Computed values

ZrNiSi (Imm2), neutral Zr interstitial, 24-atom cell | vdW-DF-C09 | density of states within about 0.4 eV of the Fermi level: 0.546 states/eV per atom
Sc4ZnC2Bi (P-6m2), Hf substituting for Sc (site 2 of 2), 1 in 16 | r2SCAN | lattice constant a: 3.378 Å | lattice constant c: 14.57 Å | mean distance from the doped site to its 3 nearest neighbours: 2.255 Å | change in volume per atom: -0.401 %
V11Ir (Immm) | PBEsol | lowest optical phonon at the zone centre (negative if imaginary): 143.6 cm⁻¹
ordered In0.375Ga0.125Al0.5N (P3m1), neutral vacant Al site (site 2 of 4), 48-atom supercell | r2SCAN+D4 (remark: doubtful: the moment doesn't fit the electron count, so bands are partly filled on this k-mesh) | net spin moment of the cell: 2.83 μB | largest spin moment on one atom: 0.603 μB
RhKSe2 (10-10) surface (P-3m1), 13.2 Å thin film | TASK | electron affinity: 2.52 eV
Sc5CoAg4 (P4/mmm), (110) surface, 9.2 Å film | r2SCAN | work function: 3.56 eV
Zr6NO (R32) | PBEsol | density of states within about 0.4 eV of the Fermi level: 0.742 states/eV per atom
AlYCO (P6_3mc), neutral vacant O site, 32-atom supercell | TASK | theoretical widest gap near the Fermi level: 1.267 eV | theoretical gap between filled and empty levels: 1.267 eV
CoIrLaP2 (I-4m2), neutral C interstitial defect, 25-atom supercell | PBEsol | density of states within about 0.4 eV of the Fermi level: 0.618 states/eV per atom
columbite titanium dioxide, La incorporated on the Ti sublattice, 1 of 8 replaced | optB88-vdW (remark: doubtful: it includes the strain energy of another functional's geometry) | substitution energy: 2.27 eV
Co2Ca3O6 (R-3c), Pt incorporated on the Co sublattice (site 1 of 2), 1 of 8 replaced | r2SCAN+rVV10 | substitution energy: 2.20 eV
TaRh2 (I41/amd), (001) surface, 17.9 Å film | r2SCAN+SOC (remark: doubtful: it includes the strain energy of another functional's geometry) | surface energy: 2.81 J/m²